Computed values

Q: What does HSE06 give for monoclinic Zr-Sc-Ir-In compound ZrScIr3In2 (Pm, #6) (remark: doubtful: it includes the strain energy of another functional's geometry)?
A: The mixing energy relative to Sc2Ir3In2 and Zr2Ir3In2 in the R3m structure is 4.049 meV atom⁻¹.